Simulation summary

According to r²SCAN, a dilute Ru impurity in Nb3B2 in P4/mbm, No. 127 has a heat of solution of Ru of -0.07 eV, a heat of solution of Ru at saturation of 0.44 eV and a change of volume by one atom of Ru of -4.7 Å³.
At the r²SCAN level, a dilute Ru solute in Fe3Ir2 in C2/m shows a heat of solution of Ru of 0.20 eV, a heat of solution of Ru at saturation of 0.20 eV and a change of volume by one atom of Ru of 2.0 Å³.